First-principles data

Calculations on brownmillerite-type GaMnSr₂O₅ (300 K) with r2SCAN+U yield an a-axis lattice thermal conductivity of 3.0 W m⁻¹ K⁻¹, a κph ∥ b of 3.5 W m⁻¹ K⁻¹ and a lattice thermal conductivity along the c axis of 4.3 W m⁻¹ K⁻¹.
With r2SCAN+rVV10, we obtain for CoGeTe₃ (R3̄, no. 148) (300 K) an a-axis lattice thermal conductivity of 15 W m⁻¹ K⁻¹, a κph ∥ b of 15 W m⁻¹ K⁻¹ and a lattice thermal conductivity along the c axis of 1.6 W m⁻¹ K⁻¹.
With r2SCAN+rVV10, we obtain for AlTe (aluminium monotelluride) (C2/m, no. 12) (300 K) an a-axis lattice thermal conductivity of 2.0 W m⁻¹ K⁻¹, a κph ∥ b of 12 W m⁻¹ K⁻¹ and a lattice thermal conductivity along the c axis of 2.5 W m⁻¹ K⁻¹.
Calculations on γ-YPS (600 K) with r2SCAN yield an a-axis lattice thermal conductivity of 2.9 W m⁻¹ K⁻¹, a κph ∥ b of 3.1 W m⁻¹ K⁻¹ and a lattice thermal conductivity along the c axis of 3.2 W m⁻¹ K⁻¹.
With r2SCAN, we obtain for SrGa2(P2O7)2 (P-1) (at 600 K) a lattice thermal conductivity of 1.8 W m⁻¹ K⁻¹, an isotope-pure lattice thermal conductivity (LTC) of 1.8 W m⁻¹ K⁻¹, a phonon thermal conductivity for a grain size of 100 nm of 1.7 W m⁻¹ K⁻¹, a lattice component of thermal diffusivity of 0.61 mm²/s, a volumetric specific heat at constant volume of 3.00 MJ/(m³ K) and a Cv-weighted anharmonic phonon linewidth as % of frequency of 4.1.
Calculations on InZn₂AgS₄ (I4̄2m, no. 121) (300 K) with r2SCAN yield a lattice thermal conductivity of 3.6 W m⁻¹ K⁻¹, an isotope-pure lattice thermal conductivity (LTC) of 3.6 W m⁻¹ K⁻¹, a phonon thermal conductivity for a grain size of 100 nm of 2.2 W m⁻¹ K⁻¹, a lattice component of thermal diffusivity of 2.1 mm²/s, a volumetric specific heat at constant volume of 1.73 MJ/(m³ K) and a Cv-weighted anharmonic phonon linewidth as % of frequency of 1.4.
Calculations on AuBaO₂ (C2/m, no. 12) (600 K) with r2SCAN yield a lattice thermal conductivity of 1.8 W m⁻¹ K⁻¹, an isotope-pure lattice thermal conductivity (LTC) of 1.8 W m⁻¹ K⁻¹, a phonon thermal conductivity for a grain size of 100 nm of 1.5 W m⁻¹ K⁻¹, a lattice component of thermal diffusivity of 0.81 mm²/s, a volumetric specific heat at constant volume of 2.20 MJ/(m³ K) and a Cv-weighted anharmonic phonon linewidth as % of frequency of 7.2.
With r2SCAN+U, we obtain for Ni₂MgO₃ (P3̄m1, no. 164) (600 K) a lattice thermal conductivity of 10 W m⁻¹ K⁻¹, an isotope-pure lattice thermal conductivity (LTC) of 10 W m⁻¹ K⁻¹, a phonon thermal conductivity for a grain size of 100 nm of 7.4 W m⁻¹ K⁻¹, a lattice component of thermal diffusivity of 2.4 mm²/s, a volumetric specific heat at constant volume of 4.22 MJ/(m³ K) and a Cv-weighted anharmonic phonon linewidth as % of frequency of 2.9.
With r2SCAN, we obtain for sphene (calcium titanosilicate) (C2/c, no. 15) (300 K) an a-axis lattice thermal conductivity of 3.6 W m⁻¹ K⁻¹, a κph ∥ b of 2.7 W m⁻¹ K⁻¹ and a lattice thermal conductivity along the c axis of 3.5 W m⁻¹ K⁻¹. Experimentally, CaTiSiO5 (sphene) has a thermal conductivity of 2.34 W/(m K) and a thermal conductivity of 2.33 W/(m K) (298 K).
With r2SCAN+rVV10, we obtain for In₂BaAs₂ (P2/m, no. 10) (300 K) a lattice thermal conductivity of 2.8 W m⁻¹ K⁻¹, an isotope-pure lattice thermal conductivity (LTC) of 2.8 W m⁻¹ K⁻¹, a phonon thermal conductivity for a grain size of 100 nm of 1.8 W m⁻¹ K⁻¹, a lattice component of thermal diffusivity of 2.0 mm²/s, a volumetric specific heat at constant volume of 1.36 MJ/(m³ K) and a Cv-weighted anharmonic phonon linewidth as % of frequency of 1.2.
Calculations on AgAuF₄ (silver tetrafluoroaurate) (I4/mcm, no. 140) (300 K) with r2SCAN yield a lattice thermal conductivity of 1.3 W m⁻¹ K⁻¹, an isotope-pure lattice thermal conductivity (LTC) of 1.3 W m⁻¹ K⁻¹, a phonon thermal conductivity for a grain size of 100 nm of 1.1 W m⁻¹ K⁻¹, a lattice component of thermal diffusivity of 0.51 mm²/s, a volumetric specific heat at constant volume of 2.46 MJ/(m³ K) and a Cv-weighted anharmonic phonon linewidth as % of frequency of 7.1.
With r2SCAN, we obtain for Sc₂C (discandium carbide) (P3̄m1, no. 164) (600 K) (remark: metallic, and in good metals electrons carry most of the heat; the lattice part leaves out scattering by electrons, so may be too high) a lattice thermal conductivity of 12 W m⁻¹ K⁻¹, an isotope-pure lattice thermal conductivity (LTC) of 12 W m⁻¹ K⁻¹, a phonon thermal conductivity for a grain size of 100 nm of 8.9 W m⁻¹ K⁻¹, a lattice component of thermal diffusivity of 5.7 mm²/s, a volumetric specific heat at constant volume of 2.18 MJ/(m³ K) and a Cv-weighted anharmonic phonon linewidth as % of frequency of 2.6.
Calculations on chalcopyrite magnesium silicon diphosphide (300 K) with r2SCAN yield a lattice thermal conductivity of 26 W m⁻¹ K⁻¹, an isotope-pure lattice thermal conductivity (LTC) of 27 W m⁻¹ K⁻¹, a phonon thermal conductivity for a grain size of 100 nm of 11 W m⁻¹ K⁻¹, a lattice component of thermal diffusivity of 16 mm²/s, a volumetric specific heat at constant volume of 1.65 MJ/(m³ K) and a Cv-weighted anharmonic phonon linewidth as % of frequency of 0.58.
With r2SCAN, we obtain for SmB₃O₆ (samarium metaborate) (C2/c, no. 15) (300 K) an a-axis lattice thermal conductivity of 6.1 W m⁻¹ K⁻¹, a κph ∥ b of 2.7 W m⁻¹ K⁻¹ and a lattice thermal conductivity along the c axis of 3.4 W m⁻¹ K⁻¹.
With r2SCAN, we obtain for Sr₂BN₂I (P2₁/m, no. 11) (300 K) a lattice thermal conductivity of 1.7 W m⁻¹ K⁻¹, an isotope-pure lattice thermal conductivity (LTC) of 1.7 W m⁻¹ K⁻¹, a phonon thermal conductivity for a grain size of 100 nm of 1.4 W m⁻¹ K⁻¹, a lattice component of thermal diffusivity of 1.2 mm²/s, a volumetric specific heat at constant volume of 1.36 MJ/(m³ K) and a Cv-weighted anharmonic phonon linewidth as % of frequency of 1.9.
With r2SCAN, we obtain for GaAuO₂ (P6₃/mmc, no. 194) (300 K) an a-axis lattice thermal conductivity of 21 W m⁻¹ K⁻¹, a κph ∥ b of 21 W m⁻¹ K⁻¹ and a lattice thermal conductivity along the c axis of 31 W m⁻¹ K⁻¹.